Calculated properties

r2SCAN+rVV10 run on Ca2LaUS6 (R3, no. 146) finished: mean atomic volume = 26.5 Å³ per atom
r²SCAN run on Sr4Pd2Zn (Cm) finished: mean atomic volume = 32.7 Å³ per atom
r²SCAN run on Sc3AgO (Cmcm, no. 63) finished: mean atomic volume = 17.2 Å³ per atom
r2SCAN+rVV10 run on C21H24O8S2 (P1) finished: mean atomic volume = 9.5 Å³ per atom
r2SCAN+rVV10 run on K5PaS5 (C2/m, no. 12) finished: mean atomic volume = 30.8 Å³ per atom
r2SCAN+rVV10 run on Li3GdI2Br4 (C2) finished: mean atomic volume = 28.3 Å³ per atom
r²SCAN run on Sc2Pd3Ga5 (Cmc2_1, no. 36) finished: mean atomic volume = 16.7 Å³ per atom
r²SCAN run on ZrPtZn2 (F-43m, no. 216) finished: mean atomic volume = 16.1 Å³ per atom
r²SCAN run on Ca7In10 (R-3m, no. 166) finished: mean atomic volume = 29.2 Å³ per atom
r²SCAN run on Zr3Ru2Ga4 (C2/m) finished: mean atomic volume = 17.5 Å³ per atom
r²SCAN run on Ba3Ir2O7 (I4/mmm, no. 139) finished: mean atomic volume = 14.4 Å³ per atom
r2SCAN+rVV10 run on SrLaCuTe2S (Cmcm, no. 63) finished: mean atomic volume = 27.9 Å³ per atom
r²SCAN run on CuPdGaO4 (Imma, no. 74) finished: mean atomic volume = 10.8 Å³ per atom
r²SCAN run on Ti5AgZn4 (P4/mmm) finished: mean atomic volume = 15.7 Å³ per atom
r²SCAN run on TiNb2B2 (P4/mbm, no. 127) finished: mean atomic volume = 12.3 Å³ per atom
r2SCAN+rVV10 run on Rb2HgTeS (P2_1/m, no. 11) finished: mean atomic volume = 37.8 Å³ per atom